Simulation summary

corundum-type V$_{2}$O$_{3}$ (R$\bar{3}$c), substitutional platinum on the vanadium site (Pt$_{V}$), 1-in-16 replacement by GAM => density of states N(E) averaged over approximately E$_{F}$ ± 0.4 eV 0.671 states/eV per atom, spin polarization P close to the Fermi level 93.73 %, M$_{tot}$ per cell 27 μB, maximum local spin moment 1.987 μB
Ba$_{2}$IrPtGe (P4/nmm), substitutional gallium on the germanium site (GaGe), 12.5% Ga doping by HISS => density of states N(E) averaged over approximately E$_{F}$ ± 0.4 eV 0.295 states/eV per atom
Ti5VGa6 (Immm) by BEEF-vdW (remark: doubtful: it includes the strain energy of another functional's geometry) => formation energy per atom -0.4 eV atom⁻¹
Sr$_{2}$MgSb$_{2}$ (Cmc2$_{1}$) by DFT (LDA) (remark: doubtful: it includes the strain energy of another functional's geometry) => formation energy per atom -1.0 eV atom⁻¹
Ni$_{2}$B (I4/mcm) by optB88-vdW => density of states N(E) averaged over approximately E$_{F}$ ± 0.4 eV 0.647 states/eV per atom
V$_{2}$OF$_{4}$ (C2/c) by DFT-r2SCAN => formation energy per atom -3.1 eV atom⁻¹
Cr$_{2}$Co$_{5}$Ni (I4/mmm) by DFT-r2SCAN (remark: doubtful) => formation energy per atom 0.2 eV atom⁻¹
Cd4S3Te (R3m), As substituting for S (site 2 of 3), 1 in 12 by DFT-HSE06 (remark: doubtful) => computed largest eigenvalue gap in the neighborhood of the Fermi level 0.944 eV, M$_{tot}$ per cell 0.000 μB, maximum local spin moment 0.000 μB
BaGa$_{2}$Se$_{4}$ (Cccm) by DFT-r2SCAN => formation energy per atom -1.3 eV atom⁻¹
ordered In$_{0.8}$Ga$_{0.2}$N (I4/m) by PET-MAD-S 1.6 (machine-learned potential) => formation energy per atom 0.0 eV atom⁻¹
1T-PtSe$_{2}$, substitutional beryllium on the platinum site (BePt), 1-in-9 replacement by DFT (LDA) (remark: doubtful: it includes the strain energy of another functional's geometry) => energy of substitution 0.3 eV
Ba4Sr3Ca2 (C2/m) by DFT-PBEsol => density of states N(E) averaged over approximately E$_{F}$ ± 0.2 eV 1.373 states/eV per atom, Hill shear modulus 6.32 GPa, Hill Young's modulus E$_{H}$ 16.02 GPa, Poisson's ratio ν$_{H}$ in the Hill approximation 0.268, v$_{L}$ (polycrystal) 2.494 km s⁻¹, transverse sound velocity v$_{t}$ of the polycrystalline aggregate 1.404 km s⁻¹